DFT results

MoReS₃Te (P3m1), V_Te⁰, supercell of 24 atoms by PBEsol => N(E) within ~0.4 eV of E_F 0.284 states/eV per atom
In₄N₃Br₃ (Cm) by PBEsol => volume 22.2 Å³/atom